Q: What does r2SCAN with semicore states give for an O atom (bonded to 3 In and 1 Zn at 2.05 to 2.26 Å) in In-Ga-Zn oxide (amorphous, 4:2:3 metal atomic ratio) (defect-free, melt-quenched sample 1) (remark: such values missed their lab check; a learned potential made the glass)?
A: The quadrupole coupling C_Q of ¹⁷O is -2.37 MHz.